First-principles data

Formula	Space group	Functional	Remark	Result	measured
Ba2Pd6ZnGa	C2/m	r2SCAN	-	Ba 5p PDOS per atom integrated over occupied states 6.0; occupied Ba 5p band centre relative to EF -13.35 eV; Pd 4d PDOS per atom integrated over occupied states 9.5; occupied Pd 4d band centre relative to EF -2.59 eV; Zn 3d PDOS per atom integrated over occupied states 10; occupied Zn 3d band centre relative to EF -7.12 eV	-
Tl2NbOCl5	I4mm, tetragonal	r²SCAN+rVV10	-	mean net atomic charge of Tl from Bader analysis 0.81 e; mean net atomic charge of Nb from Bader analysis 2.52 e; mean net atomic charge of O from Bader analysis -0.93 e; mean net atomic charge of Cl from Bader analysis -0.64 e	-
Ba3Rh7P2 (barium rhodium phosphide)	R-3m, rhombohedral	r2SCAN	-	principal component of the electric field gradient at the phosphorus site -1.05 ×10²¹ V/m²; asymmetry parameter of the electric field gradient at P 0.00	-
NaPuO(AsO4)	C2/c, monoclinic	r2SCAN	-	cell volume per atom 15.2 A^3/atom	-
TiIrO4 (titanium iridium oxide)	Cmmm, orthorhombic	r2SCAN	-	unscreened Drude plasma energy 3.01 eV; smallest principal Drude plasma energy ħω_p 2.86 eV; energy of the lowest plasmon mode 1.28 eV; interband threshold energy Eib 0.42 eV; transparency bandwidth above the plasmon resonance 0.00 eV; solar-weighted absorptance of an optically thick sample 69 %	-
MgHg2CdSe4	I-42m	r2SCAN	-	Eg (r2SCAN, no SOC) 0.68 eV	-
ScSnSe3 (scandium tin selenide)	Cmc21, orthorhombic	r²SCAN+rVV10	-	ε″ (interband, 3 eV) 6.3; ε″ (interband, 5 eV) 11	-
YAg4Si2 (yttrium silver silicide)	Cmmm, orthorhombic	r2SCAN	-	worst-axis resistivity scaling figure of merit ρ0 × λ 19.1 ×10⁻¹⁶ Ω m²	-
Pd3InSn2 intermetallic	P21/m, monoclinic	r2SCAN	-	reflectivity for light of wavelength 450 nm 59 %; reflectivity for light of wavelength 550 nm 55 %; reflectivity for light of wavelength 633 nm 58 %; reflectivity for light of wavelength 650 nm 59 %	-
MoNiPd	Imm2	r2SCAN	-	nearest-neighbour bond length d(Mo–Pd) 2.60 Å; nearest-neighbour bond length d(Mo–Ni) 2.62 Å	-
YSc3C2S2	P3m1	r2SCAN	-	mean Bader basin volume V_Bader of Y 13.7 Å^3; mean Bader basin volume V_Bader of Sc 10.0 Å^3; mean Bader basin volume V_Bader of C 18.9 Å^3; mean Bader basin volume V_Bader of S 24.5 Å^3	-
Sr2Ir3ZnGa4 intermetallic	P-4m2, tetragonal	r2SCAN	-	Ga 4p PDOS per atom integrated over occupied states 2.4; occupied Ga 4p band centre relative to EF -3.20 eV	-
Mg3Pd2Ga intermetallic	P4/mmm, tetragonal	r2SCAN	-	ε″ (interband, 0.5 eV) 103; ε″ (interband, 0.75 eV) 62; ε″ (interband, 1 eV) 31; ε″ (interband, 1.25 eV) 21; ε″ (interband, 1.5 eV) 14; ε″ (interband, 2 eV) 17	-
SrPb2CdF8 (strontium lead cadmium fluoride)	Pmmm, orthorhombic	r2SCAN	-	valence-band separation Ev1 − Ev2 0.03 eV	-
Zn2In3Ga4 intermetallic	P-1, triclinic	r2SCAN	metallic, and in good metals electrons carry most of the heat	B/G ratio 3.68; compressional wave velocity 2.92 km/s; transverse sound velocity 1.30 km/s; vm 1.47 km/s; θ_Debye 157 K; glass limit of κ_lat 0.40 W/m·K	-
Mg4RhPd2 intermetallic	Cmmm, orthorhombic	r2SCAN	-	reflectivity for light of wavelength 450 nm 55 %; reflectivity for light of wavelength 550 nm 63 %; reflectivity for light of wavelength 633 nm 66 %; reflectivity for light of wavelength 650 nm 67 %	-
Sr3CrTi2O9 (strontium chromium titanium oxide)	C2/m, monoclinic	r²SCAN+U	-	Néel point 30 K; magnetic transition temperature (MFA) 56 K; asymptotic Curie temperature -57 K; bandwidth of spin-wave excitations 15 meV; spin-wave velocity vsw (maximum) 10 km/s; slowest spin-wave velocity vsw 1.4 km/s	-
FePd5	R32	r2SCAN	-	total magnetic moment per atom 0.83 μB per atom	-
SrScPt intermetallic	P4/nmm, tetragonal	r2SCAN	-	bulk modulus K 42 GPa	-
Zr3Rh intermetallic	Cmcm, orthorhombic	r2SCAN	-	modulus of elasticity in shear 32.8 GPa; Young's modulus 89.4 GPa; Poisson ratio 0.37; mass per unit volume 7.49 g/cm3; K 110 GPa; elastic anisotropy index Aᵁ 0.61	Zr3Rh (amorphous): density 7.53 g/cm³ (melt-spun metallic glass, nominal composition)
double perovskite Ca2FeSbO6	-	r²SCAN+U	-	bulk modulus K 170 GPa	-
ordered Rb0.5Na0.5TlCl4	I-4, tetragonal	HSE06	-	theoretical VBM–CBM gap 3.51 eV	-
ordered Mg0.8Zn0.2Pt3	P4/mmm, tetragonal	r2SCAN	-	modulus of elasticity in shear 84.1 GPa; Young's modulus 223 GPa; Poisson ratio 0.32; mass per unit volume 17 g/cm3; K 211 GPa; elastic anisotropy index Aᵁ 0.58	-
CsYTe3O8	R-3	r2SCAN	-	Cs 5p PDOS per atom integrated over occupied states 6.0; Cs 5p-band center vs. VBM (occupied states) -6.37 eV; Y 4d PDOS per atom integrated over occupied states 1.2; Y 4d-band center vs. VBM (occupied states) -3.10 eV; Te 5s PDOS per atom integrated over occupied states 1.3; Te 5s-band center vs. VBM (occupied states) -7.94 eV	-